crystal & case & theory & remark & Bader charge of the reacting O atom at the transition state [e] & Bader charge of the reacting H atom at the transition state [e] & Bader charge of the reacting Ru atom at the transition state [e] & Bader charge of the reacting C atom at the transition state [e] \\
\hline
amorphous HfO2 surface bearing 6.7 OH groups per nm² & reaction O-H* + Ru(tmm)(CO)3 → O-Ru(CO)3(tmm·H)* (Ru(tmm)(CO)3 = tricarbonyl(trimethylenemethane)ruthenium) at a full inhibitor layer of bis(dimethylamino)dimethylsilane (bound by SiMe2(NMe2)2 + H* → SiC4H12N* + C2H7N; 1.7 per nm²), less one molecule per cell,, simulation cell cross-section 1.19 nm² & r2SCAN+rVV10 & one patch of a glass that a learned potential made & -1.29 & 0.23 & 0.97 & -0.20 \\